aqueous C6H20N4²⁺ (singlet, protonated at amine N ×2; ligand, in any protonation state: triethylenetetramine) was studied in B3LYP-D4/C-PCM with no outer waters, where its N-H bond length of the most positive H equals 1.027 Å and its zero-point energy equals 761.0 kJ/mol. [MoO<sub>3</sub>(C<sub>2</sub>H<sub>4</sub>NO<sub>2</sub>)<sub>2</sub>]2− in water (distorted octahedral, singlet, ligand bound by 2 amine N and 1 carboxyl O; ligand, in any protonation state: glycinate) was studied in B3LYP-D4/C-PCM with no outer waters, where its N-H bond length of the most positive H equals 1.022 Å, its zero-point energy equals 393.4 kJ/mol and its coordination number of Mo equals 6. aqueous-phase CH<sub>4</sub>N<sub>2</sub>O (singlet; ligand, in any protonation state: urea) was studied in B3LYP-D4/C-PCM with no outer waters, where its N-H bond length of the most positive H equals 1.014 Å and its zero-point energy equals 162.2 kJ/mol. Within B3LYP-D4/C-PCM with no outer waters, C<sub>3</sub>H<sub>5</sub>N<sub>2</sub>⁺(aq) (singlet, protonated at ring N ×2; ligand, in any protonation state: imidazole) is found to have a N-H bond length of the most positive H of 1.021 Å and a zero-point energy of 222.3 kJ/mol. the neutral complex [Cu(C<sub>2</sub>H<sub>4</sub>N<sub>4</sub>)(OH)] in water (linear, singlet, ligand bound by 1 ring N, protonated at ring N; ligand, in any protonation state: 3-amino-1,2,4-triazole) was studied in B3LYP-D4/C-PCM with no outer waters, where its N-H bond length of the most positive H equals 1.018 Å, its zero-point energy equals 236.4 kJ/mol and its coordination number of Cu equals 2. C<sub>2</sub>H<sub>4</sub>NO<sub>2</sub>⁻ in water (singlet, protonated at amide N; ligand, in any protonation state: acetohydroxamate) was studied in B3LYP-D4/C-PCM with no outer waters, where its N-H bond length of the most positive H equals 1.021 Å and its zero-point energy equals 171.4 kJ/mol.